Calculations on an N atom (bonded to 2 C and Si, and to Ta of the surface) of intact adsorbed SiMe3(NMe2) on OH-terminated amorphous Ta₂O₅ (4.7 OH nm⁻²) (surface coverage 0.79 nm⁻²) with PBEsol ΔSCF on r²SCAN+rVV10 geometries (remark: its lab check passed, but had no case like this; one small patch, and a learned potential made the glass; the surface is metastable, as it has a lower form; at best metastable, as a reacted form is lower) yield a N 1s core ionization energy (relative to the vacuum level of the surface with no adsorbate, calibrated using one experimental peak) of 403.52 eV. With HSE06 ΔSCF on r²SCAN+rVV10 geometries, we obtain for an N atom (bonded to 2 H and C, and to Si of the surface; donating an H bond to O) of intact adsorbed (3-aminopropyl)triethoxysilane on amorphous SiO₂ after drying, with 1.4 free OH/nm² and exposed, strained Si centers (surface coverage 0.69 nm⁻²) (remark: its lab check passed, but had no case like this; one small patch, and a learned potential made the glass; the surface is metastable, as it has a lower form) a N 1s core ionization energy (relative to the vacuum level of the surface with no adsorbate, calibrated using one experimental peak) of 407.02 eV. With HSE06 ΔSCF on r²SCAN+rVV10 geometries, we obtain for an N atom (bonded to 2 C and Hf; one of 2 alike) of intact adsorbed HfCp(NMe2)3 on fluorinated monoclinic HfO₂(1̄11) surface (18.3 F/nm²) (surface coverage 0.76 nm⁻²) (remark: its lab check passed, but had no case like this; the surface is metastable, as it has a lower form; a bond of the surface opens) a N 1s core ionization energy (relative to the vacuum level of the surface with no adsorbate, calibrated using one experimental peak) of 404.25 eV. Calculations on an N atom (in C8H23N2Si; bonded to 2 C and Si, and to Ga of the surface) of reacted SiH2(NEt2)2 (turned into C8H23N2Si (with H from the slab, on Ga and O)) on OH-terminated amorphous InGaZnO₄ (6.9 OH nm⁻²) (surface coverage 0.43 nm⁻²) with r²SCAN ΔSCF on r²SCAN+rVV10 geometries (remark: its lab check passed, but had no case like this; one small patch, and a learned potential made the glass; the surface is metastable, as it has a lower form; other products may be lower) yield a N 1s core ionization energy (relative to the vacuum level of the surface with no adsorbate, calibrated using one experimental peak) of 403.69 eV. Calculations on an N atom (bonded to 2 C and Ta, and to Si of the surface; N-C 1.49 to 1.50 Å, N-Ta 2.38 Å, N-surface Si 1.85 Å) of intact adsorbed Ta(NMe2)5 on bare β-Si3N4(0001) (coverage 0.67 per nm²) with HSE06 ΔSCF on r²SCAN+rVV10 geometries (remark: its lab check passed, but had no case like this; the surface is metastable, as it has a lower form; at best metastable, as a reacted form is lower) yield a N 1s core ionization energy (relative to the vacuum level of the surface with no adsorbate, calibrated using one experimental peak) of 404.96 eV and an EB(N 1s) − EB(substrate N 1s) of 2.30 eV. With PBEsol ΔSCF on r²SCAN+rVV10 geometries, we obtain for an N atom (in C10H24N3W; bonded to C and W, and to Ti of the surface) of the adsorbed product of the step W(NtBu)2(NMe2)2 → W(NtBu)2(NMe2)* + NMe2* on clean TiN(100) slab (surface coverage 0.86 nm⁻²) (remark: its lab check passed, but had no case like this; the product may have lower forms) a N 1s core-level binding energy relative to EF (calibrated against one experimental peak) of 397.67 eV and an EB(N 1s) − EB(substrate N 1s) of 0.23 eV. With r²SCAN ΔSCF on r²SCAN+rVV10 geometries, we obtain for a surface N atom (bonded to 2 Al, and to Ti of the adsorbate; 0.3 Å above the adsorbate-free surface's top heavy atom) beside the adsorbed product of the step TiCl4 → TiCl3* + Cl* on bare AlN(10-10) (coverage 1.08 per nm²) (remark: its lab check passed, but had no case like this; the product may have lower forms) a N 1s core ionization energy (relative to the vacuum level of the surface with no adsorbate, calibrated using one experimental peak) of 401.43 eV, an EB(N 1s) − EB(substrate N 1s) of 0.32 eV, a N 1s CLS in the initial-state approximation, relative to the substrate peak of 0.73 eV and a core-hole screening contribution to the N 1s BE shift relative to the substrate signal of -0.41 eV. Calculations on an N atom (in C12H33HfN4, which has no bond to the surface; bonded to H, 2 C and Hf) of reacted Hf(NEtMe)4 (turned into C12H33HfN4 (with H from the slab, with no bond to the surface)) on H-covered Ru(0001) (θ = 1 ML, fcc sites) (surface coverage 0.63 nm⁻²) with RPBE ΔSCF on r²SCAN+rVV10 geometries (remark: its lab check passed, but had no case like this; other products may be lower; the hole is probably overscreened in this small cell) yield a N 1s core-level binding energy relative to EF (calibrated against one experimental peak) of 400.54 eV. With PBEsol ΔSCF on r²SCAN+rVV10 geometries, we obtain for an N atom (bonded to 3 C and Al) of intact adsorbed AlH3(NEtMe2) on bare Cu(111) (coverage 1.14 per nm²) (remark: its lab check passed, but had no case like this; at best metastable, as a reacted form is lower; the hole is probably overscreened in this small cell) a N 1s core-level binding energy relative to EF (calibrated against one experimental peak) of 401.27 eV. With HSE06 ΔSCF on r²SCAN+rVV10 geometries, we obtain for a surface N atom (bonded to 3 Ga, and to O of the adsorbate; 0.1 Å below the adsorbate-free surface's top heavy atom) beside intact adsorbed O2 on bare GaN(10-10) (coverage 1.01 per nm²) (remark: its lab check passed, but had no case like this) a N 1s core ionization energy (relative to the vacuum level of the surface with no adsorbate, calibrated using one experimental peak) of 403.24 eV and an EB(N 1s) − EB(substrate N 1s) of 1.45 eV. With PBEsol ΔSCF on r²SCAN+rVV10 geometries, we obtain for an N atom (bonded to 2 C and Hf; one of 2 alike) of intact adsorbed Hf(NEtMe)4 on adsorbate-free In₂O₃(111) in the bixbyite structure (surface coverage 0.56 nm⁻²) (remark: its lab check passed, but had no case like this) a N 1s core ionization energy (relative to the vacuum level of the surface with no adsorbate, calibrated using one experimental peak) of 402.93 eV. With RPBE ΔSCF on r²SCAN+rVV10 geometries, we obtain for an N atom (in C6H18N3Ti; bonded to 2 C and Ti, and to Co of the surface) of the adsorbed product of the step Ti(NMe2)4 → Ti(NMe2)3* + NMe2* on clean Co(0001) surface (surface coverage 1.19 nm⁻²) (remark: its lab check passed, but had no case like this; the product may have lower forms) a N 1s core-level binding energy relative to EF (calibrated against one experimental peak) of 398.32 eV. With r²SCAN ΔSCF on r²SCAN+rVV10 geometries, we obtain for an N atom (bonded to 2 C and Mo, and to Al of the surface) of intact adsorbed Mo(NtBu)2(NMe2)2 on OH-terminated amorphous Al₂O₃ (7.2 OH nm⁻²) (surface coverage 0.45 nm⁻²) (remark: its lab check passed, but had no case like this; one small patch, and a learned potential made the glass; the surface is metastable, as it has a lower form; at best metastable, as a reacted form is lower; a bond of the surface opens) a N 1s core ionization energy (relative to the vacuum level of the surface with no adsorbate, calibrated using one experimental peak) of 403.99 eV. Calculations on an N atom (bonded to 2 H and C, and to Ga of the surface; donating an H bond to O) of intact adsorbed aniline on bare β-Ga₂O₃ (010) surface (surface coverage 0.73 nm⁻²) with r²SCAN ΔSCF on r²SCAN+rVV10 geometries (remark: its lab check passed, but had no case like this; the surface is metastable, as it has a lower form) yield a N 1s core ionization energy (relative to the vacuum level of the surface with no adsorbate, calibrated using one experimental peak) of 406.16 eV.